Simulation summary

compound & symmetry & case & functional & remark & result \\
\hline
amorphous SiO$_{2}$ surface model (OH coverage = 4.1 nm⁻²) & - & band of the bend of OH bonded to Si (mixed with the rock of CH3 bonded to C; rock of CH3 bonded to N; the highest in wavenumber of 3 such; 2 modes per cell) at the reacting site before the step (O)2Hf(NEtMe)2* + H2O → (O)2Hf(NEtMe)(OH)* + HNEtMe (earlier: Hf(NEtMe)4 binds at O-H and loses NEtMe as HNEtMe, then the grafted group loses NEtMe as HNEtMe to another O-H), cell area 1.5 nm² & rev-vdW-DF2 & such values missed their lab check in r2SCAN+rVV10; one small patch, and a learned potential made the glass & intensity-weighted mean harmonic frequency 1058 cm⁻¹ \\
substitutional defect Ga_Mo in an unsupported 2H-MoSe$_{2}$ sheet one monolayer thick & - & - & HSE & such sites, shapes and spins missed their lab check & Ga–Se bond length to the nearest neighbor (q = -2) 2.52 Å; q$_{Bader}$(Ga), charge state -2 1.17 e \\
thermal atomic layer deposition of CoSi$_{2}$ on the Co/Si-terminated (110) surface of CoSi$_{2}$ by sequential exposure to Co(tmeda)Cl$_{2}$ and SiH$_{3}$Cl & - & doses: 10 Pa for 2 s then 100 Pa for 10 s, with 5 s purges, tmeda: tetramethylethylenediamine & a mean-field microkinetic model on rev-vdW-DF2 (worse than guessing on published processes) & this model missed its lab check; growth from the precursor alone may be false; the model has no sink for the precursor's carbon, so any that stays limits growth; some by-products' volatility is assumed; self-limited growth, with solid C favoured; the amount may depend on the film's assumed reach & net per-cycle Co growth at 400 °C 20 atoms/nm²; net per-cycle Si growth at 400 °C 41 atoms/nm² \\
short-circuited TaN(111)/Hf$_{0.5}$Zr$_{0.5}$O$_{2}$(001)/TaN(111) capacitor with a polar Pca2_1 film and Ta-terminated electrodes & - & 8 cation planes thick, ordered alloy, rock-salt TaN strained to fit the film, abrupt single-domain model, polarization counted from cubic fluorite, with 1/2 O added and 1/2 H added for each outermost cation at its top interface, polarized away from the top interface & RPBE on r2SCAN+rVV10 geometries & not checked against measurements; an electrode reconstructed; a band edge may be pinned at the Fermi level & E$_{z}$ in the film (+z along the out-of-plane polarization) 7.9 MV/cm \\
amorphous In-Ga-Zn-O (In:Ga:Zn = 1:2:1) & - & Zn atom (bonded to 3 O and 1 H; to 4 O without the defect; 1.77 Å from the defect) at an O vacancy holding two H (charge +2; as one H on metal and a hydroxyl; the missing O was bonded to 1 In, 1 Ga and 1 Zn; nearest metals Zn at 1.9 Å, Ga at 2.1 Å, In at 2.9 Å, Ga at 3.3 Å and Ga at 3.3 Å) & r²SCAN & not checked against measurements; a learned potential made the glass; without the cell's charged background, about 0.2 eV higher per unit of positive charge; with the core hole its sign may differ & initial-state Zn 1s binding energy relative to the average for zinc in the defect-free film 0.53 eV; initial-state Zn 1s core-level shift (CLS) from the same atom's binding energy in the pristine structure 0.98 eV \\
hydroxylated alpha-Al$_{2}$O$_{3}$ (0001) carrying 15.3 × 10¹⁴ bridging OH/cm² & - & band of the antisymmetric Mo-F stretch of F bonded to Mo (mixed with the Mo-O stretch of OH bonded to Mo; the higher in wavenumber of 2 such; one mode per cell) at the reacting site after the step O-MoF5* + H2O → O-MoF4(OH)* + HF (earlier: MoF6 binds at O-H and loses F as HF), cell area 1.4 nm² & r2SCAN+rVV10 & the product may have lower forms & mean bond distance of the stretching bonds 1.878 Å; bond-projected interatomic force constant in Cartesian coordinates 19.7 eV/Å² \\
aqueous oxidation of the Si-Sb bond of SiH2(OH)-SbH2 (a cluster model of antimony-doped silicon) by H2O2 with HCl & - & +3 explicit H2O, [preassociated etchant] = 1 M, stepwise oxidation & r2SCAN-D4/SMD//B3LYP-D4 & this method missed its lab check & overall free-energy barrier ΔG‡ (25 °C, largest climb from the reactants or any earlier minimum) 55.6 kJ mol⁻¹; log10 k (Eyring, per bond, k in s⁻¹, 25 °C, 1 M preassociated etchant) 3.1 \\
amorphous In-Ga-O with In:Ga = 1:2 & - & O atom (bonded to 2 In and 1 Ga; 2.88 Å from the defect) at an O vacancy holding one H (charge +1; as H on metal; the missing O was bonded to 1 In and 2 Ga; nearest metals Ga at 1.9 Å, In at 2.2 Å, Ga at 2.3 Å, Ga at 3.1 Å and Ga at 3.7 Å) & HSE06 on r2SCAN geometries & such values missed their lab check; a learned potential made the glass & electric quadrupole coupling constant C_Q of the O-17 nucleus 6.29 MHz \\
β-Si3N4(0001) with 6.0 NH2 and 6.0 NH per nm² & - & etch step (*N)2SiF2 + PF3(g) → (*N)SiF3 + *N(PF2) (PF3 breaking the Si-N back bond; once the site has reacted with 1 HF; the site also has a dative bond to *NH2), 1.50 nm² cell & HSE06-D3(BJ)//r2SCAN+rVV10 with a ωB97M-V cluster correction & not checked against measurements; other bonds change too & ΔE$_{rxn}$ from isolated reactants to product 0.92 eV \\
a single Nb adatom on Ag(111) & - & unreacted with the surface & RPBE & the same calculation in r2SCAN+rVV10 missed its lab check & energy required to remove the adatom from the surface to vacuum as a free atom 2.15 eV \\
baddeleyite-type HfO$_{2}$ & - & defect pair of silicon substituting for hafnium and calcium substituting for hafnium, charge -1, spin 1/2, about C1 symmetry, nucleus: O with 1 Si at 1.83 Å and 2 Hf at 2.12 Å, 2.48 Å from the atom with the most spin & r2SCAN on HSE06 geometries & this charge is never the stable one & oxygen-17 quadrupole coupling constant (QCC) -2.68 MHz; local spin population from Voronoi analysis 0.023 electrons \\
ZnSe (F-43m) with Cl on 6.25% of the Se sites (1.4×10²¹ cm⁻³) & - & periodic array of neutral dopants, at the undoped r2SCAN lattice, no spin-orbit coupling & LAK on r2SCAN geometries & not checked against measurements & dopant-induced VB edge shift (host-core reference) -0.126 eV; remaining spectral weight at the top of the valence band 93 %; percentage contribution of chlorine to the valence band maximum (VBM) 1.1 %; dopant-induced CB edge shift (host-core reference) -0.187 eV; CBM spectral weight 97 %; Cl-projected weight of the conduction-band edge 2.8 % \\
vacant Si site near the interface of Al$_{2}$O$_{3}$ on 4H-SiC(0001) & - & SiC side of interface 2 between C-face 4H-SiC(000-1) and Al$_{2}$O$_{3}$, depth 4.0 Å, site with bonds to 4 C & TASK & one site in one model; the defect moves or rebonds away from this site; includes a wider rearrangement of the stack; involves a charge that breaks a bond of the interface's own; a broken-symmetry spin state; the same calculation in HSE06 missed its lab check & defect effective U parameter centered on charge state 0 0.33 eV \\
gas-phase abstraction Pt(MeCp)(CH3)3 + F → Pt(MeCp)(CH2)(CH3)2 + HF & - & - & ωB97X-D3(BJ) & - & r(C–H) of the reacting bond in the first reactant 1.10 Å; Mayer bond order of the reacting C-H bond in the first reactant 0.96; Hirshfeld stockholder charge of the first reactant's platinum atom 0.49 e; Hirshfeld charge q(C) at the first reactant's reaction site -0.22 e \\
low-density amorphous InGaZnO$_{4}$ (4.75 g/cm³) & - & O atom (bonded to 2 In, 1 Ga and 1 Zn; 2.93 Å from the defect) at an O vacancy with one H 3.0 Å away (charge -1; as H on metal; the missing O was bonded to 2 In and 1 Zn; the metals nearest to the vacant site are In at 1.4 Å, In at 2.4 Å, Zn at 2.6 Å, Ga at 3.1 Å and In at 3.7 Å) & LAK on r2SCAN geometries & such values missed their lab check; a learned potential made the glass; metals trap two of the electrons, and in HSE06 such forms are almost never as stable as charge +1 & electric quadrupole coupling constant C_Q of the O-17 nucleus 2.88 MHz \\
bare hexagonal La$_{2}$O$_{3}$(0001) surface & - & Xe atom (bonded to La of the surface) of reacted XeF2 (split into Xe (on La) and 2 × F (on La)), surface coverage 0.83 nm⁻² & r2SCAN ΔSCF on r2SCAN+rVV10 geometries & not checked against measurements; other products may be lower; a little less sure, as it converged slowly & ΔE$_{B}$(Xe 3d5/2) relative to Xe bound to 2 F in XeF$_{2}$(g) -3.55 eV; core-hole screening part of the Xe 3d5/2 CLS relative to Xe coordinated to 2 F in an isolated XeF$_{2}$ molecule -1.06 eV \\
TiN & Fm-3m & vacancy-assisted antimony migration, on the N sublattice, in a pair with one N vacancy & PBEsol on r2SCAN geometries & the same calculation in r2SCAN missed its lab check & activation energy for diffusion with a frozen-in vacancy concentration 2.84 eV \\
4H-SiC & P6$_{3}$mc & defect pair of a native carbon interstitial and titanium substituting for silicon, 4H polytype, charge +1, spin 1/2, on the quasi-cubic site of Si, about Cs symmetry, nucleus: C with 4 Si at 1.87 to 1.89 Å, 3.05 Å from the atom with the most spin, mean of 2 alike & HSE & this charge is never the stable one & principal ¹³C hyperfine coupling constant of smallest magnitude 8.39 MHz; intermediate-magnitude principal value of the ¹³C hyperfine tensor 8.56 MHz; largest-magnitude principal value of the ¹³C hyperfine tensor 14.2 MHz; core-polarization contribution to the ¹³C isotropic hyperfine coupling constant -1.69 MHz \\
bare Pt(111) & - & ordered monolayer of the alcohol C12H26O (R-OH → RO* + ½ H2, R = dodecyl), 5 molecules per nm², 1 per cell & optB88-vdW on rev-vdW-DF2 geometries & not checked against measurements & SAM formation energy per molecule vs the unfunctionalized surface and gas-phase precursor (negative if exothermic) -0.97 eV \\
amorphous In-Ga oxide (In:Ga = 3:1) & - & Ga atom (bonded to 4 O; 3.74 Å from the defect) at an O vacancy (charge 0; the missing O was bonded to 3 In and 1 Ga; nearest metals In at 1.8 Å, In at 2.0 Å, Ga at 2.1 Å, In at 2.7 Å and Ga at 3.7 Å) & HSE06 on r2SCAN geometries & such values missed their lab check; a learned potential made the glass; it may ionize in a larger cell & ⁷¹Ga quadrupolar coupling constant C_Q 23.3 MHz \\
Si dangling bond back-bonded to three O atoms near the interface of SiO$_{2}$ on Si$_{0.5}$Ge$_{0.5}$(001) strained to Si & - & 3.6 Å into the amorphous SiO2 from interface 2, total charge 0, reaction: Si• + HF → Si-F + H & RPBE & one path at one site in one model; not checked against measurements & reaction energy from isolated reactants to isolated products -0.68 eV \\
CH$_{4}$ adspecies on the Al termination of NiAl(100) & - & - & r2SCAN+rVV10//rev-vdW-DF2 & the same calculation in rev-vdW-DF2 missed its lab check on binding energies & adsorption free energy in the harmonic approximation at 200 °C and 10 Pa 0.68 eV; adsorption free energy in the harmonic approximation at 300 °C and 10 Pa 0.83 eV; adsorption free energy in the harmonic approximation at 400 °C and 10 Pa 0.97 eV \\
wurtzite ZnS alloyed with Cd at 4.17% of the cation sites & - & fully relaxed, single Zn$_{46}$Cd$_{2}$S$_{48}$ SQS, single domain & r²SCAN & not checked against measurements & elastic stiffness C$_{11}$ 125 GPa; elastic stiffness C$_{12}$ 58 GPa; elastic stiffness C$_{13}$ 45 GPa; elastic stiffness C$_{33}$ 148 GPa; elastic stiffness C$_{44}$ 29 GPa \\
amorphous-phase HfSiO$_{4}$ & - & reaction Hf-O + H2S → Hf-SH + H-O of one molecule with one Hf-O bond, r(Hf–O) = 2 Å, θ(Hf–O–Si) = 164°, one bond selected for low E$_{TS}$, attacked Hf CN = 6 (O), leaving O CN = 1 (Si) + 1 (Hf) & r2SCAN+rVV10 & a learned potential made the glass & calculated E$_{g}$(Γ) before the molecule arrives 4.79 eV; calculated Γ-point band gap of the supercell in the pre-reaction complex 4.80 eV \\
the gas-phase dissociative ionization e⁻ + MoCl5(thf) → MoCl4(thf) + Cl⁺ + 2 e⁻ & - & thf: tetrahydrofuran & r2SCAN-D4//ωB97X-D3(BJ) & not checked against measurements & thermochemical threshold at 0 K 15.13 eV \\
clean Ge(111)-2×2 adatom surface & - & reaction Si2Cl6(g) → SiCl3* + SiCl3* (dissociative adsorption; SiCl3 goes to the Ge rest atom and SiCl3 to the Ge adatom) at an adatom and the nearest rest atom (bare Ge and bare Ge), 1.66 nm² surface cell & HSE06-D3(BJ)//r2SCAN+rVV10 & not checked against measurements & adsorption energy prior to reaction, negative for binding -0.73 eV; energy of reaction, from isolated reactants to product -2.13 eV \\
otherwise H-covered Si(111) & - & band of the rock of BH2 bonded to Si (one mode per cell) at the reacting site after the step BH3(g) → BH2* + H* (at two neighbouring top atoms (bare Si and bare Si)), 1.2 nm² cell & rev-vdW-DF2 & the product may have lower forms & harmonic normal-mode frequency 608 cm⁻¹ \\
rutile TiO2 & P42/mnm & In on Ti's site, with the pure elements as reservoirs & HSE & a hybrid suits this metal reservoir poorly; not checked against measurements & formation energy at the VBM for charge state +1 6.44 eV \\
NbN & P-6m2 & vacancy-assisted cadmium migration, Nb-substitutional, in a pair with V_Nb, rich limits at Δμ$_{i}$ = 0 or zero vacancy formation energy, whichever is reached first, without other compounds & PBEsol on r2SCAN geometries & the same calculation in r2SCAN missed its lab check; diffusion in real samples may be far faster & Nb-rich activation energy for diffusion via equilibrium vacancies 6.19 eV; N-rich activation energy for diffusion via equilibrium vacancies 3.53 eV \\
reaction IrCp(CO)2* → Ir(CO)2* + (Cp)* on Ir(111) precovered with 5.6 CO per nm² & - & surface cell area 1.61 nm² & optB88-vdW//rev-vdW-DF2 & the same calculation in rev-vdW-DF2 missed its lab check on clean surfaces' barriers & TS energy vs. gas-phase reactant -1.89 eV; transition-state energy relative to that on the clean surface, both referenced to the gas phase 1.13 eV \\
bare Ru(0001) & - & band of the bend of CH bonded to two C and two Ru (mixed with the bend of CH bonded to two C and Ru; the higher in wavenumber of 2 such; one mode per cell) at the reacting site after the step RuCp2 → Ru(C5H5)* + C5H5*, 1.0 nm² cell & GGA-PBEsol & not checked against measurements; the product may have lower forms & IR intensity per cell with the field normal to the surface 0.1 km/mol \\
V_O defect in the interface region of Al$_{2}$SiO$_{5}$ on GaN(0001) & - & 1.1 Å from interface 2 into the amorphous Al$_{2}$SiO$_{5}$, N-polar (000-1) GaN/Al$_{2}$SiO$_{5}$ interface, site with 2 Al + 1 Si neighbours & r²SCAN & one site in one model; one charge is only metastable; a lower structure may be missing; the same calculation in HSE06 missed its lab check & Fermi level position above the GaN VBM where the stable charge state changes between +2 and +1 2.43 eV \\